crystal  space group  functional  result
LiCuZrI6  P3, no. 143  r2SCAN+D4  electron DOS mass 7.54 m₀; smallest vertical gap to the next band up among states near the conduction band edge 0.06 eV; lightest principal electron mass 1.61 m₀; effective electron mass mn* in the direction of largest mass 14.39 m₀; interband spacing to the next-higher band at the electron band edge 0.28 eV; hole DOS mass 3.60 m₀
LiCaN  Pnma, no. 62  r2SCAN meta-GGA  electron DOS mass 0.32 m₀; lightest principal electron mass 0.30 m₀; effective electron mass mn* in the direction of largest mass 0.37 m₀; interband spacing to the next-higher band at the electron band edge 0.77 eV; hole DOS mass 3.90 m₀; hole effective mass in the lightest direction 1.33 m₀